| compound | space group | experimental value | theory | remark | result |
|---|---|---|---|---|---|
| TiSi(110) [Pnma] on a Ti3InN(110) [Pm-3m] substrate | - | - | r2SCAN+rVV10 | - | work of separation 3.93 J/m²; shortest distance across 2.49 Å; contact potential 0.620 eV |
| HfW2(110) [Fd-3m] on a Pt5Se4(001) [P2_1/c] substrate | - | - | r2SCAN+rVV10 | - | work of separation 3.45 J/m²; shortest distance across 2.48 Å; contact potential -1.63 eV |
| InGaAs (25% In)/GaAsSb (43.75% Sb), strained to GaAs0.5625Sb0.4375 (001) | - | - | HSE06 + SOC | - | electron barrier from the first layer into the second 0.343 eV; hole barrier from the first layer into the second -0.274 eV; calculated first layer's gap 0.689 eV; calculated second layer's gap 0.758 eV |
| I-43d Cu15Si4(110) on P63/mmc Zr(0001) | - | - | r2SCAN+rVV10 | - | work of separation 3.65 J/m²; shortest distance across 2.54 Å; contact potential 0.0684 eV |
| Al(110) [Fm-3m] on a ZrO2(110) [Fm-3m] substrate, fit 3 | - | - | r2SCAN+rVV10 | - | shortest distance across 1.84 Å; interface dipole 2.22 eV |
| ScNiSb(110) [F-43m] on a Pr2O2Te(103) [I4/mmm] substrate | - | - | r2SCAN+rVV10 | - | work of separation 1.12 J/m²; shortest distance across 2.03 Å; interface dipole 0.818 eV |
| MgI2(0001) [P-3m1] on a SrZn2As2(0001) [P-3m1] substrate | - | - | r2SCAN+rVV10 | - | work of separation 0.302 J/m²; shortest distance across 3.17 Å; interface dipole -0.996 eV |
| Fe(100) [Im-3m] on a ZnSe(100) [F-43m] substrate, fit 2 | - | - | r2SCAN+rVV10 | - | shortest distance across 2.43 Å; interface dipole -2.17 eV |
| Hf3AlN(001) [Cmcm] on top of RbSmSe2(10-14) [R-3m], fit 2 | - | - | r2SCAN+rVV10 with HSE06 band edges | this method failed a lab check: a barrier's change between two metals on one substrate; 4f levels left out | electron barrier 0.256 eV; hole barrier 2.26 eV |
| C14 VBe2 | P6_3/mmc, no. 194 | density 3.8 g/cm³ (specific gravity) | r²SCAN | - | density 3.94 g/cm³; energy above competing phases -49 meV/atom; cohesive energy 4.33 eV/atom; states at Fermi level 0.53 per eV per atom |
| NaOCN (sodium cyanate) | R3m, no. 160 | - | TASK | - | calculated excess of the least direct gap over the band gap in TASK 0.18 eV |
| Mg2V2O7(001) [P-1] covered by ZnS(110) [F-43m] | - | - | r2SCAN+rVV10 with HSE06 band edges | - | valence offset (film less substrate) 2.43 eV; conduction offset (film less substrate) 1.61 eV |
| KAs(001) [P2_12_12_1] covered by SnTe(110) [Fm-3m], fit 2 | - | - | r2SCAN+rVV10 with HSE06 band edges | - | valence offset (film less substrate) 0.111 eV; conduction offset (film less substrate) -0.980 eV |
| Ti3O(10-11) [P-31c] on a CsBr(110) [Pm-3m] substrate, fit 2 | - | - | r2SCAN+rVV10 | this method failed a lab check: work of separation | work of separation 0.528 J/m² |
| Sc2O2S(0001) [P6_3/mmc] covered by BaTe(100) [Fm-3m] | - | - | r2SCAN+rVV10 with HSE06 band edges | - | valence offset (film less substrate) 1.12 eV; conduction offset (film less substrate) -0.0838 eV |
| KNb0.5Sb0.5O3/CaZrO3 on CaZrO3(001) | - | - | a dielectric-dependent hybrid + SOC | this method failed a lab check: barrier for electrons | electron barrier from the first layer into the second 1.76 eV |
| MoTe2(0001) [P6_3/mmc] covered by HoNiSb(110) [F-43m] | - | - | r2SCAN+rVV10 with HSE06 band edges | 4f levels left out | valence offset (film less substrate) 0.751 eV; conduction offset (film less substrate) -0.0437 eV |
| MgTiO3(0001) [R-3] on an OsP2(010) [Pnnm] substrate | - | - | r2SCAN+rVV10 | - | work of separation 0.537 J/m²; shortest distance across 2.60 Å; interface dipole -0.805 eV |
| Cc Cu2SnS3(010) on Pnma NdScO3(100) | - | - | r2SCAN+rVV10 | - | work of separation 1.15 J/m²; shortest distance across 2.12 Å; interface dipole 1.19 eV |
| Fm-3m CaS(100) on F-43m AlP(110) | - | - | r2SCAN+rVV10 with HSE06 band edges | - | valence offset (film less substrate) -0.414 eV; conduction offset (film less substrate) 0.716 eV |
| I41/amd Sn(110) on Fm-3m BaF2(110) | - | - | r2SCAN+rVV10 | - | shortest distance across 2.31 Å; interface dipole 1.69 eV |
| a-Nb0.6Zr0.4O2.3 deposited on 4H-SiC | - | - | dielectric-dependent PBE0 | a learned potential made the glass | calculated insulator gap 5.17 eV |
| indium hafnium nitride (InHf3N2) | P6_3/mmc, no. 194 | - | r2SCAN+rVV10 | - | work of adhesion to Cu(111) by r2SCAN+rVV10 4.43 J/m² |
| Fm-3m Pd(111) on P21/c Bi2O3(010), fit 3 | - | - | r2SCAN+rVV10 with HSE06 band edges | this method failed a lab check: a barrier's change between two metals on one substrate | electron barrier 1.15 eV; hole barrier 1.91 eV |